First-principles data

| crystal | space group | system | method | remark | ionization potential (IP) [eV] |
|---|---|---|---|---|---|
| C16H26Cu2N4O12 | P-1 | (001) surface, ending in H over H, H, C, O, HO (out of H2O) and C2H, from the bulk band edges | r²SCAN+rVV10 | - | 5.51 |
| monoclinic Ba$_4$Fe$_3$Se$_{10}$ | P2$_1$/c, no. 14 | (011) slab, Ba termination above Se, from the bulk band edges | r²SCAN+rVV10 | - | 4.48 |
| tetragonal AgCuHgSiSe$_4$ | I$\bar{4}$, no. 82 | (103) slab, Ag termination above Se, from the bulk band edges | r2SCAN meta-GGA | - | 5.28 |
| orthorhombic SrCaSi | Pnma, no. 62 | (101) slab, SrSi termination above Sr, from the bulk band edges | HSE06 hybrid DFT | - | 3.04 |
| α-NbO2 | I41/a | (100) surface, ending in O over O and Nb, from the bulk band edges | HSE06 hybrid DFT | - | 5.08 |
| Ba3In2(PO4)4 | P21/c | (100) surface, ending in O (out of PO) over O, P (out of PO) and O, from the bulk band edges | HSE06 hybrid DFT | - | 9.84 |
| tetragonal HfTi$_2$Pt$_4$Sb$_4$ | I$\bar{4}$2m, no. 121 | (101) slab, Pt termination above Sb, from the bulk band edges | HSE06 hybrid DFT | - | 4.96 |
| cotunnite (lead chloride) | - | (001) slab, Cl termination above Pb, from the bulk band edges | HSE06 hybrid DFT | - | 7.35 |
| monoclinic Mn$_2$Sn$_3$O$_8$ | C2/m, no. 12 | (31$\bar{1}$) slab, O termination above SnO$_2$, from the bulk band edges | HSE06 hybrid DFT | - | 6.55 |
| orthorhombic BaPr$_2$NiO$_5$ | Immm, no. 71 | (010) slab, 2 O termination above BaPr$_2$NiO, from the bulk band edges | HSE06 hybrid DFT | 4f levels left out | 5.99 |
| triclinic RbNTeO$_3$F$_4$ | P$\bar{1}$, no. 2 | (100) slab, O termination above O, half a plane of N$_2$F$_4$ and Rb, from the bulk band edges | HSE06 hybrid DFT | - | 9.02 |
| SrCuF4 | I4/mcm | (001) surface, ending in half a plane of Cu over 2 F, from the bulk band edges | r2SCAN meta-GGA | - | 7.86 |
| monoclinic La$_3$ONSe$_2$ | C2/m, no. 12 | (001) slab, Se termination above La, from the bulk band edges | HSE06 hybrid DFT | - | 5.89 |
| La4Ga6O15 | Ima2 | (100) surface, ending in half a plane of O over GaO2, from the bulk band edges | r2SCAN meta-GGA | - | 5.93 |
| stannite copper zinc germanium sulfide | - | (101) slab, half a plane of Zn termination above S, from the bulk band edges | r2SCAN meta-GGA | - | 5.07 |
| Ruddlesden–Popper Sr3Ti2O7 | I4/mmm | (101) surface, ending in half a plane of O over TiO, O and Sr, from the bulk band edges | r2SCAN meta-GGA | - | 5.33 |
| triclinic SrRh$_2$(P$_2$O$_7$)$_2$ | P$\bar{1}$, no. 2 | (010) slab, half a plane of SrRh termination above O, from the bulk band edges | HSE06 hybrid DFT | - | 5.24 |
| monoclinic SrIrO$_4$ | C2/c, no. 15 | (111) slab, O termination above O and O, from the bulk band edges | HSE06 hybrid DFT | - | 6.86 |
| monoclinic LaGeS$_3$ | P2$_1$/c, no. 14 | (010) slab, half a plane of S termination above half a plane of S, La, Ge, S, S, Ge, La and 2 S, from the bulk band edges | r2SCAN meta-GGA | - | 6.18 |
| tetragonal BaTe$_2$ (barium ditelluride) | I4/mcm, no. 140 | (110) slab, half a plane of Te termination above Te, from the bulk band edges | r²SCAN+rVV10 | - | 4.63 |
| orthorhombic MgB$_7$ (magnesium heptaboride) | Imma, no. 74 | (110) slab, half a plane of B termination above Mg, from the bulk band edges | r2SCAN meta-GGA | - | 4.46 |
| cubic CsSrF$_3$ (cesium strontium fluoride) | Pm$\bar{3}$m, no. 221 | (210) slab, SrF$_2$ termination above CsF, from the bulk band edges | HSE06 hybrid DFT | - | 8.06 |
| alpha-Ba$_2$ZrF$_8$ | - | (011) slab, F termination above Ba, F, F and 2 F, from the bulk band edges | HSE06 hybrid DFT | - | 8.72 |
| tetragonal Ba$_2$LaCu$_2$TaO$_8$ | P4/mmm, no. 123 | (103) slab, half a plane of O termination above O, from the bulk band edges | r2SCAN meta-GGA | - | 5.30 |